Computed values

At the DFT (r2SCAN) level, ZnSnAsSb (space group R3m, no. 160) shows an E_form of -0.1 eV per atom. At the r2SCAN+rVV10 level, Sc₃C (space group R3̄c, no. 167) (using the Sc₃O cell parameters) shows a density of states N(E) averaged over approximately EF ± 0.2 eV of 1.252 states/eV per atom. According to AM05, ScCuAl₂ (space group P4/mmm, no. 123) has an E_form of -0.4 eV per atom. According to DFT-PBEsol, BaMg₂Cu (space group R3m, no. 160) has a compression modulus of 27 GPa. At the DFT (r2SCAN) level, Zn4Sn3GeN8 (space group P1) (at 10 GPa) shows a softest optical mode frequency at q = 0 (negative if unstable) of 100.5 cm^-1. According to DFT (LDA), CaCd₃ZnTe₅ (space group R3m, no. 160) (remark: doubtful: it includes the strain energy of another functional's geometry) has an E_form of -0.5 eV per atom. According to DFT-PBEsol, Ag₂PbBr₄ (space group C2/m, no. 12) ((010) biaxial strain, ε = +0.75%) has a softest optical mode frequency at q = 0 (negative if unstable) of 14.60 cm^-1. At the mTASK level, BeMg₃SeTeS₂ (space group Cm, no. 8) (-0.8% uniaxial deformation along [010]) shows a calculated direct band gap of 5.084 eV.